ordered Rb0.5K0.5C in Cc, #9
functional: PBEsol+D3
remark: doubtful: it includes the strain energy of another functional's geometry
total energy with respect to the Pmmn-ordered phase: 28.30 meV/atom

TeSeO4 in Pmm2, #25
functional: r2SCAN+D3(BJ)
remark: doubtful: it includes the strain energy of another functional's geometry
total energy with respect to the Pmmn-ordered phase: 4.782 meV/atom